First-principles data

pristine W(110), Ni atom (in C3NiO3; bonded to 3 C, and to 3 W of the surface) of the adsorbed product of the step Ni(CO)4 → Ni(CO)3* + CO*, coverage 0.88 per nm² by r2SCAN+rVV10 (remark: the product may have lower forms) → smallest bonded Ni–C distance 1.78 Å, longest Ni-C bond distance 1.93 Å, shortest Ni–W bond length to the surface 2.60 Å, maximum bond length r_max(Ni–W_surf) 2.66 Å, height above the topmost non-hydrogen atom of the adsorbate-free surface 2.0 Å